formula & system & method & remark & result \\
\hline
single gas-phase pair of neutral In and I atoms & most stable electronic state found within the spin-unrestricted approach & scalar-relativistic r2SCAN & - & number of unpaired electrons (nα − nβ) at r = 0.8 Å 2; number of unpaired electrons (nα − nβ) at r = 0.9 Å 0.00; number of unpaired electrons (nα − nβ) at r = 1 Å 0.00; number of unpaired electrons (nα − nβ) at r = 1.1 Å 0.00; number of unpaired electrons (nα − nβ) at r = 1.2 Å 0.00; number of unpaired electrons (nα − nβ) at r = 1.3 Å 0.00 \\
single gas-phase pair of neutral Sb and Lu atoms & most stable electronic state found within the spin-unrestricted approach & scalar-relativistic r2SCAN & - & number of unpaired electrons (nα − nβ) at r = 0.9 Å 2; number of unpaired electrons (nα − nβ) at r = 1 Å 2; number of unpaired electrons (nα − nβ) at r = 1.1 Å 2; number of unpaired electrons (nα − nβ) at r = 1.2 Å 2; number of unpaired electrons (nα − nβ) at r = 1.3 Å 2; number of unpaired electrons (nα − nβ) at r = 1.4 Å 2 \\
single gas-phase pair of neutral Mg and Hg atoms & most stable electronic state found within the spin-unrestricted approach & scalar-relativistic r2SCAN & - & number of unpaired electrons (nα − nβ) at r = 1.3 Å 2; number of unpaired electrons (nα − nβ) at r = 1.4 Å 2; number of unpaired electrons (nα − nβ) at r = 1.5 Å 2; number of unpaired electrons (nα − nβ) at r = 1.6 Å 0.00; number of unpaired electrons (nα − nβ) at r = 1.8 Å 0.00; number of unpaired electrons (nα − nβ) at r = 2 Å 0.00 \\
an isolated pair of neutral V and Kr atoms & lowest electronic state found, spin-unrestricted & scalar-relativistic CCSD(T) & unlike r2SCAN's & number of unpaired electrons (nα − nβ) at r = 1.4 Å 3; number of unpaired electrons (nα − nβ) at r = 1.6 Å 3; number of unpaired electrons (nα − nβ) at r = 1.8 Å 3; number of unpaired electrons (nα − nβ) at r = 2 Å 3; number of unpaired electrons (nα − nβ) at r = 2.2 Å 3; number of unpaired electrons (nα − nβ) at r = 2.4 Å 3 \\
an isolated pair of neutral Pd and W atoms & lowest electronic state found, spin-unrestricted & scalar-relativistic Hartree-Fock & unlike r2SCAN's & number of unpaired electrons (nα − nβ) at r = 0.8 Å 6; number of unpaired electrons (nα − nβ) at r = 0.9 Å 6; number of unpaired electrons (nα − nβ) at r = 1 Å 6; number of unpaired electrons (nα − nβ) at r = 1.1 Å 6; number of unpaired electrons (nα − nβ) at r = 1.2 Å 6; number of unpaired electrons (nα − nβ) at r = 1.3 Å 6 \\
an isolated pair of neutral B and Ag atoms & lowest electronic state found, spin-unrestricted & scalar-relativistic Hartree-Fock & unlike r2SCAN's & number of unpaired electrons (nα − nβ) at r = 0.6 Å 4; number of unpaired electrons (nα − nβ) at r = 0.7 Å 2; number of unpaired electrons (nα − nβ) at r = 0.8 Å 2; number of unpaired electrons (nα − nβ) at r = 0.9 Å 2; number of unpaired electrons (nα − nβ) at r = 1 Å 2; number of unpaired electrons (nα − nβ) at r = 1.1 Å 2 \\
single gas-phase pair of neutral S and Ga atoms & most stable electronic state found within the spin-unrestricted approach & scalar-relativistic r2SCAN & - & number of unpaired electrons (nα − nβ) at r = 0.5 Å 1; number of unpaired electrons (nα − nβ) at r = 0.6 Å 1; number of unpaired electrons (nα − nβ) at r = 0.7 Å 1; number of unpaired electrons (nα − nβ) at r = 0.8 Å 1; number of unpaired electrons (nα − nβ) at r = 0.9 Å 1; number of unpaired electrons (nα − nβ) at r = 1 Å 1 \\
single gas-phase pair of neutral Cl and Zr atoms & most stable electronic state found within the spin-unrestricted approach & scalar-relativistic ωB97M-V & unlike r2SCAN's & number of unpaired electrons (nα − nβ) at r = 0.3 Å 1; number of unpaired electrons (nα − nβ) at r = 1 Å 1; number of unpaired electrons (nα − nβ) at r = 1.1 Å 3; number of unpaired electrons (nα − nβ) at r = 1.3 Å 1; number of unpaired electrons (nα − nβ) at r = 2 Å 1 \\
single gas-phase pair of neutral Ni and Lu atoms & most stable electronic state found within the spin-unrestricted approach & scalar-relativistic LDA & unlike r2SCAN's & number of unpaired electrons (nα − nβ) at r = 0.4 Å 3; number of unpaired electrons (nα − nβ) at r = 0.8 Å 1 \\
an isolated pair of neutral Ni and Rb atoms & lowest electronic state found, spin-unrestricted & scalar-relativistic r2SCAN & - & number of unpaired electrons (nα − nβ) at r = 2 Å 1; number of unpaired electrons (nα − nβ) at r = 2.2 Å 1; number of unpaired electrons (nα − nβ) at r = 2.4 Å 1 \\
an isolated pair of neutral Ag and Sb atoms & lowest electronic state found, spin-unrestricted & scalar-relativistic r2SCAN & - & number of unpaired electrons (nα − nβ) at r = 0.35 Å 2; number of unpaired electrons (nα − nβ) at r = 0.4 Å 2; number of unpaired electrons (nα − nβ) at r = 0.45 Å 2; number of unpaired electrons (nα − nβ) at r = 0.6 Å 0.00; number of unpaired electrons (nα − nβ) at r = 0.7 Å 0.00; number of unpaired electrons (nα − nβ) at r = 0.8 Å 0.00 \\
single gas-phase pair of neutral Xe and La atoms & most stable electronic state found within the spin-unrestricted approach & scalar-relativistic r2SCAN & - & number of unpaired electrons (nα − nβ) at r = 0.9 Å 3; number of unpaired electrons (nα − nβ) at r = 1 Å 1; number of unpaired electrons (nα − nβ) at r = 1.1 Å 1; number of unpaired electrons (nα − nβ) at r = 1.2 Å 1; number of unpaired electrons (nα − nβ) at r = 1.4 Å 5; number of unpaired electrons (nα − nβ) at r = 1.5 Å 5 \\
single gas-phase pair of neutral P and Sb atoms & most stable electronic state found within the spin-unrestricted approach & scalar-relativistic Hartree-Fock & the basis may hold a barely bound electron too tightly; unlike r2SCAN's & number of unpaired electrons (nα − nβ) at r = 0.4 Å 4 \\
single gas-phase pair of neutral In and Sn atoms & most stable electronic state found within the spin-unrestricted approach & scalar-relativistic Hartree-Fock & unlike r2SCAN's & number of unpaired electrons (nα − nβ) at r = 0.5 Å 3; number of unpaired electrons (nα − nβ) at r = 0.6 Å 5; number of unpaired electrons (nα − nβ) at r = 2 Å 3 \\
single gas-phase pair of neutral Rb and Cs atoms & most stable electronic state found within the spin-unrestricted approach & scalar-relativistic PBE0 & unlike r2SCAN's & number of unpaired electrons (nα − nβ) at r = 0.6 Å 4; number of unpaired electrons (nα − nβ) at r = 1.3 Å 2 \\
single gas-phase pair of neutral B and Co atoms & most stable electronic state found within the spin-unrestricted approach & scalar-relativistic r2SCAN & - & number of unpaired electrons (nα − nβ) at r = 0.1 Å 2; number of unpaired electrons (nα − nβ) at r = 0.125 Å 2; number of unpaired electrons (nα − nβ) at r = 0.15 Å 2; number of unpaired electrons (nα − nβ) at r = 0.2 Å 2; number of unpaired electrons (nα − nβ) at r = 0.25 Å 0.00; number of unpaired electrons (nα − nβ) at r = 0.3 Å 0.00 \\